Computed values

| Formula | Symmetry | System | Functional | Remark | Result |
|---|---|---|---|---|---|
| fluorinated anatase TiO2(101), with 10.3 F per nm² | - | reaction Ti(HCOO)* + F* + HCOOH(g) → Ti(HCOO)2* + HF(g) at a top Ti atom (originally bonded to 4 O and 2 F), lateral cell area of 1.16 nm² | ωB97M-V//r2SCAN+rVV10 | not checked against measurements | reaction energy ΔE for taking up the ligand 0.35 eV |
| amorphous 2:3:1 indium-gallium-zinc oxide | - | Ga atom (bonded to 4 O; 3.34 Å from the defect) at interstitial H (charge +1; as a hydroxyl; nearest metals Ga at 2.3 Å, Ga at 2.5 Å, Ga at 2.5 Å, Ga at 2.9 Å and Zn at 3.0 Å) | DFT-r2SCAN | such values missed their lab check; a learned potential made the glass; includes a lasting rearrangement of the glass | ⁷¹Ga NMR quadrupolar coupling parameter C_Q 12.4 MHz; EFG asymmetry parameter η 0.83 |
| H_i point defect near the interface of a-Y2O3 on a-SiO2 | - | 1.3 Å from interface 1 in a-SiO2, bonded to 1 O for q = +1 and to 1 Si for q = -1 | DFT-HSE06 | one site in one model; shallow levels aren't counted; includes a wider rearrangement of the stack | q(EF = E_VBM), a-Y2O3 1 e; thermodynamically stable charge state for EF at the a-Y2O3 CBM -1 e |
| polar orthorhombic Hf0.5Zr0.5O2 (space group 29) with a cation-site Sn fraction of 6.25% | - | (111) film, εxx = εyy = +2%, single SQS cell (Hf15Zr15Sn2O64) | r2SCAN+rVV10 | - | volume per cation 34.33 Å3; average polar anion displacement relative to the fluorite structure 0.248 Å; in-plane film stress, averaged over the two in-plane directions (tensile > 0) 5.9 GPa |
| clean W(110) surface | - | band of the W-O stretch of O bonded to Mo and W (mixed with the Mo-O stretch of O bonded to Mo and W; one mode per cell) at the reacting site after the step MoOCl4 → MoOCl3* + Cl*, lateral cell size 1.1 nm² | rev-vdW-DF2 | such values missed their lab check in r2SCAN+rVV10; the product may have lower forms | harmonic frequency ω 611 cm-1 |
| reaction chd* → cyclo[CH2CHCHCHCHCH]* + H* on Mo(110) precovered with 1.1 PhMe per nm² | - | 1.75 nm² cell, chd: 1,3-cyclohexadiene | rev-vdW-DF2 | this method missed its lab check on clean surfaces' barriers | intrinsic activation energy of the surface step, from the adsorbed reactant 0.27 eV |
| amorphous 3:1:1 indium-gallium-zinc oxide | - | O atom (neighbours In at 2.08 Å (which has 4 O), In at 2.26 Å (4 O), In at 2.26 Å (6 O); 2.29 Å from the defect) at an O vacancy (charge 0; the missing O was bonded to 4 In; nearest metals In at 1.8 Å, In at 1.9 Å, In at 2.3 Å, In at 2.8 Å and Zn at 3.8 Å) | HSE06 ΔSCF on r2SCAN geometries | not checked against measurements; a learned potential made the glass; the structure isn't a minimum in HSE06; includes a lasting rearrangement of the glass | O 1s chemical shift in binding energy, referenced to the average of all O sites in the defect-free film -0.62 eV |
| zinc-blende InP | - | Pd_In defect, total spin moment of 3 μB in the 0 charge state and 2 μB in the -1 charge state | DFT-HSE06 | the spin is unsure; such energies were too low in their lab check | vertical transition energy for radiative electron capture, initial charge state 0 0.50 eV; E_opt (vertical), electron photoionization to the conduction band from charge -1 0.84 eV; Eem for hole capture at q = -1 (vertical, if radiative) 0.51 eV; vertical valence-band-to-defect transition energy, initial charge 0 0.85 eV |
| V-doped SiGe (F-43m, 3.7×10²⁰ cm⁻³, 1.56% of Si sites substituted) | - | atomically ordered alloy, neutral dopants on a regular lattice, r2SCAN cell of the dopant-free crystal, SOC off | DFT-r2SCAN | the same calculation in HSE06 missed its lab check | optical (conductivity) effective mass of holes 0.377 mₑ; unscreened free-carrier plasma energy 1.16 eV |
| gas-phase reaction SiHCl2OH + H2O → SiHCl(OH)2 + HCl | - | - | transition-state theory with Eckart tunneling on r2SCAN-D4//ωB97X-D3(BJ) | the same calculation in ωB97M-V missed its lab check on rates; part of the path wasn't followed, so the barrier may be higher | decadic logarithm of the reaction rate constant in cm³ per molecule per second at 100 °C in the high-pressure limit -20.9; decadic logarithm of the reaction rate constant in cm³ per molecule per second at 200 °C in the high-pressure limit -19.5; decadic logarithm of the reaction rate constant in cm³ per molecule per second at 300 °C in the high-pressure limit -18.5; decadic logarithm of the reaction rate constant in cm³ per molecule per second at 400 °C in the high-pressure limit -17.8 |
| (101)-oriented alpha-cristobalite SiO2 with 4.9 Q3 Si-OH surface sites per nm² | - | band of the rock of CH3 bonded to N (mixed with the antisymmetric N-C stretch of CH3 bonded to N; torsion of OH bonded to Si; the 2nd highest in wavenumber of 3 such; 9 modes per cell) at the reacting site after the step Hf-O-H* + Hf(NMe2)4 → Hf-O-Hf(NMe2)3* + HNMe2 (earlier: HfCl4 binds at O-H and loses Cl as HCl, then H2O replaces the grafted group's Cl with OH, releasing HCl (three times)), lateral cell size 1.6 nm² | r2SCAN+rVV10 | not checked against measurements; the product may have lower forms | infrared intensity I⊥ (per cell, field perpendicular to the surface plane) 15 km/mol |
| O dangling bond (backed by two Hf) with F in place of the O near the interface of amorphous HfO2 on monolayer WS2 | - | 1.2 angstroms inside the HfO2 (amorphous) from interface 1 | HSE06+D3(BJ) | one site in one model | spin-only total magnetic moment of the supercell, charge state 0 0.00 Bohr magnetons; d(F–Hf), shortest bond of the F atom, q = 0 2.092 Å; atomic charge of F in the intrinsic atomic orbital basis, charge state 0 -0.52 e |
| amorphous GaZnO_x (Ga/Zn = 2/1) | - | Zn atom (bonded to 4 O; to 3 O without the defect; 3.83 Å from the defect) at interstitial H (charge +1; as a hydroxyl; nearest metals Ga at 2.3 Å, Ga at 2.4 Å, Ga at 2.6 Å, Zn at 2.6 Å and Zn at 3.0 Å) | HSE06 on r2SCAN geometries | such values missed their lab check; a learned potential made the glass | QCC C_Q for Zn-67 35.1 MHz |
| intermediate (IM) on the aqueous-phase pathway for Ga–O bond breaking by HCl in the GaF2(H2O)-OGa(OH)2(H2O) cluster model of Ga2O3 | - | 3 further explicit waters, etchant at 1 mol/L, its parts already together, a path on which the metal first binds the new group; at this point: with the bond whole and a new group other than water on the metal | ωB97M-V/SMD//B3LYP-D4 | - | Wiberg bond order (WBO) of the gallium–oxygen bond to the leaving group 0.40; Ga-Cl WBO (newly formed bond) 0.71 |
| 4H-SiC | P63mc | C on Si's site next to Mg on Si's site, 4H polytype, charge 0, spin 1, on the hexagonal site of Si and the quasi-cubic site of Si, about C1 symmetry, nucleus: Si with 4 C at 1.86 to 1.89 Å, 1.86 Å from the atom with the most spin | DFT-HSE06 | the ground state is unsure; the isotropic part lacks core polarization | weakest principal silicon-29 hyperfine coupling 16.0 MHz; ²⁹Si principal hyperfine coupling constant (intermediate in magnitude) 16.0 MHz; silicon-29 hyperfine interaction along the principal axis of strongest coupling 17.1 MHz |
| gaseous AsMe2(NiPr2) | - | name: (diisopropylamino)dimethylarsine | binary-encounter-Bethe (BEB) theory on Hartree-Fock orbitals with an ωB97M-V threshold | not checked against measurements | Maxwellian EII rate coefficient at kT_e = 2 eV 9.8e-16 m³/s; Maxwellian EII rate coefficient at kT_e = 3 eV 6.4e-15 m³/s; Maxwellian EII rate coefficient at kT_e = 5 eV 3.8e-14 m³/s; Maxwellian EII rate coefficient at kT_e = 10 eV 1.9e-13 m³/s |
| hydroxylated wurtzite ZnO(0001), with 5.6 bridging OH per nm² | - | surface O atom (bonded to H and Zn, and to Zn of the adsorbate; 0.7 Å above the adsorbate-free surface's top heavy atom) beside the adsorbed product of the step O-ZnEt* + OH → O-Zn(OH)* + Et (earlier: ZnEt2 binds at O-H and loses Et as C2H6), coverage 0.92 per nm² | r2SCAN ΔSCF on r2SCAN+rVV10 geometries | its lab check passed, but had no case like this; the slab has an unscreened polarization field; the product may have lower forms | final-state component of the O 1s CLS (referenced to the substrate line) 1.17 eV |
| AlClF* → AlCl* + F* on the Al-terminated D0₂₃ ZrAl3(110) surface | - | - | optB88-vdW//rev-vdW-DF2 | this method puts whole depositions too far uphill | reaction energy at infinite separation of the adsorbed species 0.32 eV |
| a free-standing (001) film of 2 cation layers cut from tetragonal (P42/nmc) Hf0.5Zr0.5O2 | - | indexed on a 3.6 × 3.6 × 5.2 Å cell, Hf and Zr in alternate planes, with 2 H2O taken up on each face per 26 Å² cell | r2SCAN+rVV10 | not checked against measurements; it may have no barrier to the lower form; sensitive to the arrangement of H; only metastable | deviation of the cation interplanar spacing d_1,2 from its bulk value (planes indexed from the higher-vacuum-level surface) -1.7 % |
| pristine GaAs(110) | - | C atom (bonded to 3 H and Al; C-Al 1.95 Å) of intact adsorbed AlMe2Cl, 0.74 nm⁻² coverage | HSE06 ΔSCF on r2SCAN+rVV10 geometries | its lab check passed, but had no case like this | binding energy Eb of the carbon 1s level with respect to the vacuum level of the surface without adsorbates (calibrated to one measured line) 288.21 eV |
| Ge(001)-(2×1), bare except at the reaction site | - | reaction PH* → P* + H* (decomposition of an adsorbed fragment; the group's H moves to a surface Ge atom that is bonded to its site) bridging neighbouring atoms of two dimers in one row (Ge and Ge), 2.56 nm² slab cell | HSE06-D3(BJ)//r2SCAN+rVV10 | not checked against measurements; the surface rearranged as it relaxed | ΔEr to the product at the lowest-energy site found -0.17 eV |
| 2H-AlN | - | nearest-neighbor Zn_Al–V_N pair, total spin moment of 0 μB in the +2 charge state and 1 μB in the +1 charge state | DFT-HSE06 | such values missed their lab check | 0 K emission peak width (FWHM) for capture of a CBM electron by the +2 charge state 0.54 eV |
| hexagonal NTa | No. 187 | Rh solute, element-rich limits at μi = μi(pure element) or where a vacancy formation energy reaches zero, other compounds neglected | RPBE on r2SCAN geometries | the same calculation in r2SCAN missed its lab check | equilibrium activation energy for diffusion by the Ta vacancy mechanism, relative to its most stable site (Ta-rich limit) 5.56 eV; equilibrium activation energy Q for diffusion via N vacancies in the Ta-rich limit, measured from its lowest-energy site 8.27 eV; equilibrium activation energy Q for diffusion via Ta vacancies in the N-rich limit, measured from its lowest-energy site 3.67 eV; equilibrium activation energy for diffusion by the N vacancy mechanism, relative to its most stable site (N-rich limit) 13.94 eV |
| Si-Si oxidation in the SiH(SiH3)2-SiH3 silicon cluster model by H2O2(aq) | - | with 2 extra water molecules treated explicitly, 1 mol L⁻¹ etchant, oxidation via a multistep mechanism | DLPNO-CCSD(T)/CBS//B3LYP-D4 plus ωB97M-V/SMD solvation | this method missed its lab check | ΔG‡ at 25 °C (maximum rise in G from the reactants or any prior minimum) 135.3 kJ mol⁻¹; log10 of the Eyring rate constant per bond (s⁻¹) at 25 °C and 1 M etchant -10.9 |
| gaseous MoOCl(NEt2) | - | name: chloro(diethylamido)oxomolybdenum | G0W0@ωB97X-D3(BJ)//ωB97X-D3(BJ) | not checked against measurements; a ground state's spin is unsure | vertical ionization energy from occupied level 1 (counted from the HOMO, degenerate levels as one) 8.0 eV; vertical ionization energy from occupied level 2 (counted from the HOMO, degenerate levels as one) 8.5 eV; vertical ionization energy from occupied level 3 (counted from the HOMO, degenerate levels as one) 9.1 eV; vertical ionization energy from occupied level 4 (counted from the HOMO, degenerate levels as one) 9.7 eV; vertical ionization energy from occupied level 5 (counted from the HOMO, degenerate levels as one) 11.1 eV; vertical ionization energy from occupied level 6 (counted from the HOMO, degenerate levels as one) 11.2 eV |
| orthorhombic CN4Si2 | No. 41 | Li_C defect | r2SCAN with HSE06 band edges | such peaks were too low in GaN | luminescence band maximum for radiative capture of an electron by the defect with charge +1 1.45 eV |
| monoclinic (P21/c) Hf0.75Zr0.25O2 with Al on 6.25% of the cation sites and compensating vacancies on 1.56% of the O sites | - | stress-free, one quasi-random Hf23Zr7Al2O63 cell | DFT (LDA) | not checked against measurements | shortest axis of the pseudocubic unit cell 5.056 Å; intermediate pseudocubic lattice parameter 5.109 Å; pseudocubic long-axis length 5.223 Å |
| bulk AlAs (F-43m) in which Zn substitutes for 6.25% of the Al (N_Zn = 1.4×10²¹ cm⁻³) | - | neutral dopants on a regular lattice, r2SCAN cell of the dopant-free crystal, SOC off | LAK on r2SCAN geometries | the same calculation in HSE06 missed its lab check | computed doped-minus-undoped band gap difference using the host-like band edges -0.069 eV |
| cubic Ta | No. 229 | He interstitial at the 1/2⟨111⟩ screw dislocation, b = 1/2⟨111⟩, line direction ⟨111⟩, defect spacing of 8.5 Å along the line | DFT-PBEsol | - | distance between He and its closest neighboring atom at the core 1.99 Å; q_Löwdin(He) at the dislocation core 0.26 e; distance of the lowest-energy site from the dislocation core centre 7.6 Å; Voronoi excess volume of its most favourable core site before segregation 0.4 % |
| wet-etch step in which aqueous OH⁻ breaks the Si-O bond of the SiO2 cluster model Si(OH)F2-OSiH3 | - | 1 further explicit water, etchant at 1 mol/L, associative path | ωB97M-V/C-PCM//B3LYP-D4 | this method missed its lab check; with so few waters the barrier may be far off | ΔG‡ at 25 °C (maximum rise in G from the reactants or any prior minimum) 58.4 kJ mol⁻¹; log10 of the Eyring rate constant per bond (s⁻¹) at 25 °C and 1 M etchant 2.6 |
| amorphous InGaO_x (In/Ga = 1/1) | - | O atom (bonded to 1 In and 2 Ga at 1.81 to 2.12 Å), pristine, quenched model 7 | DFT-r2SCAN | such values missed their lab check; a learned potential made the glass | C_Q (e²qQ/h) of ¹⁷O 5.40 MHz; EFG asymmetry parameter η 0.33 |
| m-O2Zr | - | nearest-neighbor Cl_O–Ge_Zr pair, charge 0, spin 1/2, on the O site with 3 Zr at a mean 2.09 Å, about C1 symmetry, nucleus: Cl with 1 Ge at 2.43 Å, 2 Zr at 2.44 to 2.53 Å and 2 O at 2.71 to 2.72 Å, part of the defect, 2.43 Å from the atom with the most spin | r2SCAN on HSE06 geometries | this charge is never the stable one | ³⁵Cl nuclear quadrupole coupling constant e²qQ/h -12.2 MHz; site spin magnetisation (Voronoi-cell integration) 0.093 electrons |